At the DFT-r2SCAN level, LaAg2TeO6 [P21/c] shows a plasma frequency of 0.84 eV, a root-mean-square Fermi velocity of 1.38 ×10⁵ m/s, an interconnect figure of merit ρλ of 101 ×10⁻¹⁶ Ω m², a minimum plasma frequency of 0.40 eV, a maximum plasma energy ħω_p of 1.08 eV and a ρ_0λ along the best axis of 61.7 ×10⁻¹⁶ Ω m².